Simulation summary

We ran DD-PBE0 on HSE06 geometries on an O self-interstitial (O(i)) in monoclinic HfO2 (charge +1, spin 1/2, about C1 symmetry, nucleus: Hf with 7 O at 2.04 to 2.29 Å, 3.58 Å from the atom with the most spin) (remark: the isotropic part lacks core polarization) and found that its isotropic ¹⁷⁷Hf hyperfine coupling a is -4.78 MHz and its axial ¹⁷⁷Hf hyperfine coupling b (A∥ = a + 2b) is -0.08 MHz.